First-principles data

crystal & symmetry & theory & Im ε_inter at ħω = 3 eV & Im ε_inter at ħω = 5 eV \\
\hline
Mn6Ni16Si7 & #225 & r2SCAN & 13 & 7.2 \\